- SrMgLaIn (#99): r2SCAN meta-GGA ab-plane ρ × λ 26.12 10⁻¹⁶ Ω m², ρ0 × λ (∥ c) 29.45 10⁻¹⁶ Ω m²